face-centered cubic Ag
functional: DFT-PBEsol
density: 10.78 g/cm³
mean distance to the nearest neighbour: 2.865 Å
lattice constant a: 4.051 Å
mean distance from the Ag site to its 12 nearest neighbours: 2.865 Å
experimental value: density = 10.5 g/cm³ (bulk), a = 4.087 Å (298 K)

tetragonal CaRhCoP2 in I-4m2, no. 119, P = 8 GPa
functional: DFT-r2SCAN
density of states within about 0.2 eV of the Fermi level: 0.435 states/eV per atom
spin polarisation near the Fermi level: 24.67 %
largest spin moment on one atom: 0.955 μB

rhombohedral MgHg2ZnTe4 in R3m, no. 160, R3m atomic arrangement with 10% mixed pairs
functional: mBEEF
remark: doubtful: it includes the strain energy of another functional's geometry
formation energy: -0.50 eV/atom

orthorhombic WCuAl in Imma, no. 74
functional: WC
density of states within about 0.2 eV of the Fermi level: 0.319 states/eV per atom

BiPTe3 in R3m
functional: rVV10
formation energy: 0.02 eV/atom

monoclinic Sr2ZrHfO6 in C2/m, no. 12
functional: SevenNet-0 (machine-learned potential)
shear modulus (Hill average): 82.26 GPa
Young's modulus (Hill average): 210.0 GPa
Poisson's ratio (Hill average): 0.276
longitudinal speed of sound in a polycrystal: 6.475 km/s
transverse speed of sound in a polycrystal: 3.600 km/s
elastic Debye temperature: 493.5 K

monoclinic La4FeCuCo2Ge8 in Cm, no. 8, -1.5% biaxial strain parallel to (001)
functional: r²SCAN+SOC
theoretical band gap: 0.00 eV

tetragonal VCo2Pt in P4/mmm, no. 123
functional: PBEsol+DMFT
theoretical band gap: 0.00 eV